Calculated properties

Crystal	Symmetry	Theory	Result
MnSiB	#11	r2SCAN	C11 503 GPa; C12 111 GPa; C13 74.2 GPa; C22 323 GPa; C23 164 GPa; C33 381 GPa
Y3IrPd2	#65	r2SCAN	C11 158 GPa; C12 86.9 GPa; C13 80.6 GPa; C22 159 GPa; C23 80.3 GPa; C33 160 GPa
HfNbB3	#63	r2SCAN	C44 230 GPa; C55 265 GPa; C66 250 GPa
C12H14CoN4O6	#2	r2SCAN+rVV10	C44 10.9 GPa; C55 21.0 GPa; C66 10.1 GPa; C14 10.2 GPa; C15 -16.8 GPa; C16 -12.2 GPa
MnCo2NiGa4	#166	r2SCAN	C11 256 GPa; C12 129 GPa; C13 96.5 GPa; C33 262 GPa; C44 51.6 GPa; C14 -36.7 GPa
Y4FeGa	#2	r2SCAN	C45 -0.3 GPa; C46 -0.4 GPa; C56 1.4 GPa
clinopyroxene CaFeGe2O6	-	r2SCAN+U	C11 205 GPa; C12 80.1 GPa; C13 75.4 GPa; C22 139 GPa; C23 67.7 GPa; C33 214 GPa
CaAu2GaAl	#129	r2SCAN	C11 122 GPa; C12 51.2 GPa; C13 76.2 GPa; C33 124 GPa; C44 25.1 GPa; C66 19.8 GPa
C9H12N4O	#4	r2SCAN+rVV10	C11 25.7 GPa; C12 11.6 GPa; C13 10.3 GPa; C22 18.9 GPa; C23 9.6 GPa; C33 16.7 GPa
ZnH4C4O4	C2/c	r2SCAN	C44 9.9 GPa; C55 18.4 GPa; C66 20.7 GPa; C15 21.8 GPa; C25 1.2 GPa; C35 16.5 GPa
HoRh3B2	P6/mmm	r2SCAN	C11 406 GPa; C12 118 GPa; C13 172 GPa; C33 325 GPa; C44 109 GPa
La2Ni7Al3	P2/m	r2SCAN	C44 45.3 GPa; C55 40.8 GPa; C66 72.2 GPa; C15 -4.1 GPa; C25 6.2 GPa; C35 -0.5 GPa
FeVMoO7	#2	r2SCAN+U	C45 5.4 GPa; C46 5.3 GPa; C56 -2.2 GPa
AgMgF4	P21/c	r2SCAN	C11 122 GPa; C12 82.7 GPa; C13 60.3 GPa; C22 121 GPa; C23 67.5 GPa; C33 131 GPa
CrGeTe3	#148	r2SCAN+rVV10	C11 99.4 GPa; C12 23.8 GPa; C13 12.4 GPa; C33 28.9 GPa; C44 9.5 GPa; C14 -0.1 GPa
Ba3Fe2O8	C2/m	r2SCAN+U	C46 -10.1 GPa
CaMgSi2O6 diopside	-	r2SCAN	C11 214 GPa; C12 74.9 GPa; C13 59.2 GPa; C22 183 GPa; C23 63.7 GPa; C33 281 GPa
Zr3Co3Ga	Cmcm	r2SCAN	C11 208 GPa; C12 139 GPa; C13 131 GPa; C22 206 GPa; C23 138 GPa; C33 193 GPa
Co7Al3	#12	r2SCAN	C11 308 GPa; C12 125 GPa; C13 108 GPa; C22 351 GPa; C23 55.1 GPa; C33 365 GPa
Cu3Mg2SbO6	R-3c	r2SCAN	C11 193 GPa; C12 57.7 GPa; C13 81.4 GPa; C33 440 GPa; C44 27.0 GPa; C14 -1.1 GPa
Co3(C2O4)(SeO3)2	#12	r2SCAN+U	C46 0.4 GPa
ZnMnO2	#33	r2SCAN+U	C44 30.0 GPa; C55 29.9 GPa; C66 31.8 GPa
Y3Au2Ge4	#12	r2SCAN	C44 40.1 GPa; C55 44.7 GPa; C66 53.8 GPa; C15 -13.8 GPa; C25 -14.2 GPa; C35 -32.1 GPa
Hf5BN4	I4/m	r2SCAN	C16 20.6 GPa